Computed values

We ran r²SCAN+rVV10 on a gain peak (mostly the bend of OH bonded to Si) in the infrared difference spectrum (after less before, reacting groups only, field normal to the surface, 20 cm-1 line width) of the step O-H* + Hf(NEt2)4 → O-Hf(NEt2)3* + HNEt2 on α-cristobalite SiO2(101) with a single-silanol density of 4.9 nm⁻² (computational cell 1.6 nm² in area) (remark: such values missed their lab check in r2SCAN+rVV10; the product may have lower forms) and found that its ν̃_harm is 1231 cm^-1.

We ran RPBE on rescaled r²SCAN geometries on Cl trapped at a vacancy of Nb in NbN (P-6m2) (remark: not checked against measurements; the small cell strains the interstitial, raising its energy) and found that its log10 of the vacancy concentration per host atom required to trap 50% of the Cl at 100 °C is -61.9, its log10 of the vacancy concentration per host atom required to trap 50% of the Cl at 400 °C is -34.5 and its log10 of the vacancy concentration per host atom required to trap 50% of the Cl at 800 °C is -21.8.